Simulation summary

[transition-state theory on optB88-vdW//r2SCAN+rVV10] bare Pt(111), reaction MoCl5 → MoCl4* + Cl* at a full inhibitor layer of butylphosphonic acid (bound by BuPO3H2 → PC4H10O3* + ½ H2; 4.8 per nm²), 1.67 nm² cell, gas at 10 Pa (remark: not checked against measurements; from a constrained structure, not a true saddle; the inhibitors move aside, over an unknown barrier; the top may be a constrained point on the way into the layer; with estimated vibrations): log10(k/s⁻¹) from the adsorbed state at 400 °C = -6.4
[ωB97M-V//r2SCAN+rVV10] amorphous Al2O3 surface bearing 7.2 OH groups per nm², reaction O-H* + Ru(acac)2(CO)2 → O-Ru(acac)(CO)2* + Hacac (Ru(acac)2(CO)2 = bis(acetylacetonato)dicarbonylruthenium), 2.22 nm² cell (remark: r2SCAN+rVV10 missed its lab check on barriers; one patch of a glass that a learned potential made; the slab has a lower form): surface reaction barrier starting from the adsorbed state = 1.80 eV, transition-state energy relative to the separated reactants = 0.24 eV
[optB88-vdW//r2SCAN+rVV10] native oxide of molybdenum, modeled as amorphous MoO3 with 4.1 OH per nm², reaction O-H* + MoO2Cl2 → O-MoO2Cl* + HCl at a full inhibitor layer of acetic acid (bound by AcOH + OH* → C2H3O2* + H2O; 4.1 per nm²), less one molecule per cell,, 1.46 nm² cell (remark: not checked against measurements; a structure isn't fully relaxed; one patch of a glass that a learned potential made; the reference layer relaxed to a lower form): overall energy change of reaction from isolated reactants to isolated products = -0.15 eV
[transition-state theory on HSE06-D3(BJ)//r2SCAN+rVV10] amorphous SiO2 with 4.1 OH per nm², reaction O-[C3H9Si]* + Ru(EtCp)(NC4H4) → O-Ru(NC4H4)* + [C3H9Si]EtCp (Ru(EtCp)(NC4H4) = (ethylcyclopentadienyl)(pyrrolyl)ruthenium) at a full inhibitor layer of (dimethylamino)trimethylsilane (bound by SiMe3(NMe2) + H* → SiC3H9* + C2H7N; 2.8 per nm²), 1.45 nm² cell, gas at 10 Pa (remark: not checked against measurements; from a constrained structure, not a true saddle; one patch of a glass that a learned potential made; the final products' energy is unknown; the slab has a lower form; with estimated vibrations): lg(r_net / s⁻¹) per site, competing pathways excluded, T = 150 °C = -52.2, lg(r_net / s⁻¹) per site, competing pathways excluded, T = 250 °C = -42.6, lg(r_net / s⁻¹) per site, competing pathways excluded, T = 350 °C = -36.1
[rev-vdW-DF2//r2SCAN+rVV10] clean (110) surface of tungsten, reaction [C7H5O2]* + Hf(NMe2)4 → NMe2* + [C7H5O2]Hf(NMe2)3* (Hf(NMe2)4 = tetrakis(dimethylamido)hafnium) at a full inhibitor layer of benzoic acid (bound by PhCOOH → C7H5O2* + ½ H2; 2.0 per nm²), 1.48 nm² cell (remark: not checked against measurements): transition-state energy relative to the separated reactants = 1.82 eV, surface reaction barrier starting from the adsorbed state = 2.58 eV, reaction energy before product desorption, relative to the separated reactants = -0.06 eV
[r2SCAN+rVV10] bare TiN(100), Mo(CO)6 adsorbed on a full inhibitor layer of butylamine (bound by BuNH2 → C4H10N* + ½ H2; 5.6 per nm²), less one molecule per cell,, 1.78 nm² cell (remark: the adsorbed precursor has a lower state, perhaps behind a barrier): nearest-neighbour distance from the molecule's O to surface Ti = 2.32 Å, height of the precursor's Mo relative to the undisturbed layer's topmost non-H atom = -2.4 Å, net Bader charge on the adsorbed molecule = -0.46 e
[transition-state theory on optB88-vdW//r2SCAN+rVV10] clean (110) surface of molybdenum, reaction C8H10N* + H2 → PhNMe2 + H* at a full inhibitor layer of N,N-dimethylaniline (bound by PhNMe2 → C8H10N* + ½ H2; 2.0 per nm²), 1.54 nm² cell, gas at 10 Pa (remark: r2SCAN+rVV10 missed its lab check on layers' densities and losses): Arrhenius activation energy referenced to the adsorbed state at 250 °C = 0.60 eV, log10(k/s⁻¹) from the adsorbed state at 250 °C = 4.0, log10 of the reverse rate constant in s⁻¹ at 250 °C = 4.6, Arrhenius activation energy of the gaseous product's desorption step, 250 °C = 2.36 eV, log10 k_des (k_des in s⁻¹) for the gaseous product at 250 °C = -2.5, lg of the reactive collision probability at the surface at 250 °C = -15.4
[r2SCAN+rVV10] clean (0001) surface of ruthenium, reaction HfCl4 → HfCl3* + Cl* at a full inhibitor layer of acetone (bound by acetone → C3H5O* + ½ H2; 4.4 per nm²), 1.57 nm² cell (remark: not checked against measurements; the inhibitors move aside, over an unknown barrier): reaction energy before product desorption, relative to the separated reactants = -1.46 eV
[transition-state theory on rev-vdW-DF2//r2SCAN+rVV10] amorphous HfO2 with 6.7 OH per nm², reaction [C6H6N]* + ZrCl4 → Cl* + [C6H6N]ZrCl3 at a full inhibitor layer of aniline (bound by aniline + OH* → C6H6N* + H2O; 4.2 per nm²), less one molecule per cell,, 1.19 nm² cell, gas at 10 Pa (remark: not checked against measurements; from a constrained structure, not a true saddle; one patch of a glass that a learned potential made; the constraint may raise the top; the products lie above the transition state; with estimated vibrations): log10(k/s⁻¹) from the adsorbed state at 250 °C = 1.4
[r2SCAN+rVV10] amorphous Si3N4 with 4.3 NH2 and 4.3 NH per nm², (1,3-cyclohexadiene)(methylcyclopentadienyl)iridium adsorbed, 1.16 nm² cell (remark: not checked against measurements; one patch of a glass that a learned potential made; the slab has a lower form): energy change on adsorption of the intact molecule (negative if bound) = -0.94 eV
[transition-state theory on r2SCAN+rVV10] bare Cu(111), reaction Ru(EtCp)2 → Ru(EtCp)* + EtCp* (Ru(EtCp)2 = bis(ethylcyclopentadienyl)ruthenium) at a full inhibitor layer of butylsilane (bound by SiH3(nBu) → SiC4H11* + ½ H2; 6.1 per nm²), less one molecule per cell,, 1.48 nm² cell, gas at 10 Pa (remark: not checked against measurements; a surface atom is drawn up, over an unknown barrier; from a constrained structure, not a true saddle; its electronic state is in doubt; the final products' energy is unknown; with estimated vibrations): lg(r_net / s⁻¹) per site, competing pathways excluded, T = 150 °C = -55.4, lg(r_net / s⁻¹) per site, competing pathways excluded, T = 250 °C = -44.9, lg(r_net / s⁻¹) per site, competing pathways excluded, T = 350 °C = -37.7
[rev-vdW-DF2//r2SCAN+rVV10] clean (110) surface of tantalum, (dimethylamino)trimethylsilane adsorbed, 1.23 nm² cell (remark: this method missed its lab check on desorption): energy change on adsorption of the intact molecule (negative if bound) = -0.94 eV
[ωB97M-V//r2SCAN+rVV10] (0001) facet of hexagonal La2O3 bearing 10.0 hydroxyl (OH) groups per square nanometer, (cyclopentadienyl)tris(dimethylamido)hafnium adsorbed, 1.20 nm² cell (remark: not checked against measurements; includes a rearrangement of the surface; the slab has a lower form; the surface has many forms, and lower ones may exist): energy change on adsorption of the intact molecule (negative if bound) = -1.41 eV
[r2SCAN+rVV10] fully OH-covered 4H-SiC(0001) with one OH on each top Si site, tricarbonyl(2,3-dimethylbutadiene)ruthenium adsorbed, 0.98 nm² cell (remark: not checked against measurements; on the hexagonally stacked one of this polytype's two terraces): energy change on adsorption of the intact molecule (negative if bound) = -0.62 eV
[transition-state theory on optB88-vdW//r2SCAN+rVV10] bare Co(0001), reaction HfCp2Me2 → Hf(C5H5)2Me* + Me* (HfCp2Me2 = bis(cyclopentadienyl)dimethylhafnium), 0.84 nm² cell, gas at 10 Pa (remark: r2SCAN+rVV10 missed its lab check on sticking probabilities; an approximate top, which may be no true saddle; crowded by its periodic images; the product can fall back, so it assumes a further step that takes 1 s; with estimated vibrations): lg(r_net / s⁻¹) per site, competing pathways excluded, T = 150 °C = 3.4, lg(r_net / s⁻¹) per site, competing pathways excluded, T = 250 °C = -0.3, lg(r_net / s⁻¹) per site, competing pathways excluded, T = 350 °C = -2.9, lg(r_net / s⁻¹) per site, competing pathways excluded, T = 450 °C = -4.7
[r2SCAN+rVV10] pristine NiAl(110), reaction Ru(EtCp)2 → C14H17Ru* + H* (by C-H scission; Ru(EtCp)2 = bis(ethylcyclopentadienyl)ruthenium) at a full inhibitor layer of aniline (bound by aniline → C6H6N* + ½ H2; 4.3 per nm²), less one molecule per cell,, 0.92 nm² cell: q_Bader of the reacting Al atom at the transition state = 1.89 e, q_Bader of the reacting C atom at the transition state = -0.39 e, q_Bader of the reacting H atom at the transition state = -0.21 e